Computed values

ordered Al$_{0.25}$Ga$_{0.75}$As$_{0.75}$P$_{0.25}$ in #160 | r2SCAN+D3(BJ) | alloy formation enthalpy from the P$\bar{4}$3m parent compounds AlGa$_{3}$P$_{4}$ and AlGa$_{3}$As$_{4}$: 4.977 meV atom⁻¹